Computed values

With transition-state theory on optB88-vdW//r²SCAN+rVV10, we obtain for the reaction Ru(tmm)(CO)3 → Ru(tmm)(CO)2* + CO* (Ru(tmm)(CO)3 = tricarbonyl(trimethylenemethane)ruthenium) at a full inhibitor layer of pentanenitrile (bound by BuCN → C5H8N* + ½ H2; 2.8 per nm²) on clean TiN(100) (1.78 nm² slab cell, gas phase at 10 Pa) (remark: not checked against measurements; from a constrained structure, not a true saddle; its electronic state is in doubt; the product can fall back, so it assumes a further step that takes 1 s; with estimated vibrations) a log10 of the net rate per site in s⁻¹ at 150 °C, ignoring competing reactions of -9.1, a log10 of the net rate per site in s⁻¹ at 250 °C, ignoring competing reactions of -9.9 and a log10 of the net rate per site in s⁻¹ at 350 °C, ignoring competing reactions of -10.5.

Calculations on the reaction Ru(EtCp)(dmpd) → C14H19Ru* + H* (by C-H scission; Ru(EtCp)(dmpd) = (2,4-dimethylpentadienyl)(ethylcyclopentadienyl)ruthenium) on clean (111) facet of Pt (1.07 nm² slab cell, gas phase at 10 Pa) with transition-state theory on rev-vdW-DF2//r²SCAN+rVV10 (remark: this method missed its lab check on sticking probabilities; a higher saddle may lie on the way; assumes that the H is carried off; crowded by its periodic images; its electronic state is in doubt; the adsorbed molecule has a nearly broken bond) yield a log10 of the net rate per site in s⁻¹ at 150 °C, ignoring competing reactions of 3.9, a log10 of the net rate per site in s⁻¹ at 250 °C, ignoring competing reactions of 4.1, a log10 of the net rate per site in s⁻¹ at 350 °C, ignoring competing reactions of 4.1 and a log10 of the net rate per site in s⁻¹ at 450 °C, ignoring competing reactions of 4.1.

With optB88-vdW//r²SCAN+rVV10, we obtain for the reaction [C5H7O2]* + MoCl5 → Cl* + [C5H7O2]MoCl4* at a full inhibitor layer of acetylacetone (enol) (bound by Hacac + OH* → C5H7O2* + H2O; 2.5 per nm²) on disordered RuO2 layer on Ru(0001), with 3.8 OH per nm² (a model of ruthenium's native oxide) (slab cell with a surface area of 1.57 nm²) (remark: not checked against measurements; from a constrained structure, not a true saddle; its electronic state is in doubt; one patch of a glass that a learned potential made; the top may be a constrained point on the way into the layer) a ΔE_TS (vs. separated reactants) of 0.28 eV and an activation barrier from the adsorbed state of 2.11 eV.

Calculations on the reaction O-H* + AlHMe2 → O-AlHMe* + CH4 (AlHMe2 = hydridodimethylaluminium) at a full inhibitor layer of (dimethylamino)trimethylsilane (bound by SiMe3(NMe2) + H* → SiC3H9* + C2H7N; 0.7 per nm²) on amorphous SiO2 with a methylated surface, used as a model of SiOCH, having 2.8 Si-CH3 and 1.4 OH per square nanometer (slab cell with a surface area of 1.45 nm²) with r²SCAN+rVV10 (remark: one patch of a glass that a learned potential made; the slab may have a lower form) yield a transition-state Bader charge of the reacting O atom of -1.58 e, a transition-state Bader charge of the reacting H atom of 0.52 e, a transition-state Bader charge of the reacting Al atom of 2.39 e and a transition-state Bader charge of the reacting C atom of -0.69 e.

With rev-vdW-DF2//r²SCAN+rVV10, we obtain for the reaction Ru(EtCp)2 → C14H17Ru* + H* (by C-H scission, with the H going to the surface's O; Ru(EtCp)2 = bis(ethylcyclopentadienyl)ruthenium) on W(110)-(2×1)-O (0.5 ML, threefold hollow sites) (slab cell with a surface area of 1.13 nm²) (remark: not checked against measurements) an energy of the adsorbed products relative to the separated reactants of -0.62 eV.

Calculations on the reaction Mo(MeCp)(CO)2(NO) → Mo(CO)2(NO)* + MeCp* (Mo(MeCp)(CO)2(NO) = dicarbonyl(methylcyclopentadienyl)(nitrosyl)molybdenum) on a-WO3 with 4.1 OH/nm² (W native oxide model) (slab cell with a surface area of 1.46 nm²) with r²SCAN+rVV10 (remark: not checked against measurements; one patch of a glass that a learned potential made) yield an energy of the adsorbed products relative to the separated reactants of 0.21 eV.

Calculations on the reaction Ru(chd)(CO)3 → C9H7O3Ru* + H* (by C-H scission; Ru(chd)(CO)3 = tricarbonyl(1,3-cyclohexadiene)ruthenium) on bare Co(0001) (0.84 nm² cell) with RPBE//r²SCAN+rVV10 (remark: r2SCAN+rVV10 missed its lab check on barriers; a higher saddle may lie on the way; a lower path may exist) yield an activation barrier from the adsorbed state of 0.77 eV and a ΔE_TS (vs. separated reactants) of 0.79 eV.

Calculations on the reaction MoO2Cl2 → MoO2Cl* + Cl* at a full inhibitor layer of iodoethane (bound by EtI → C2H5* + I*; 2.6 per nm²) on clean (110) facet of Mo (1.54 nm² slab cell, gas phase at 10 Pa) with transition-state theory on rev-vdW-DF2//r²SCAN+rVV10 (remark: not checked against measurements; a higher saddle may lie on the way; from a constrained structure, not a true saddle; the inhibitors move aside, over an unknown barrier; with estimated vibrations) yield a log10 of the net rate per site in s⁻¹ at 250 °C, ignoring competing reactions of 4.2, a log10 of the net rate per site in s⁻¹ at 400 °C, ignoring competing reactions of 3.7 and a log10 of the net rate per site in s⁻¹ at 550 °C, ignoring competing reactions of 3.0.